Computed values

We ran rev-vdW-DF2//r2SCAN+rVV10 on the etch step (*Si)2SiCl2 + HCl(g) → (*Si)SiCl3 + *SiH (HCl breaking the Si-Si back bond; once the site has reacted with 1 HCl) on Si(111) with a full layer of Cl, one on each top Si atom (1.15 nm^2 surface supercell) (remark: not checked against measurements; includes the strain of a crowded layer) and found that its E_ads of the reactant prior to reaction (more negative = stronger binding) is -0.15 eV and its reaction energy relative to the separated reactants is 0.15 eV.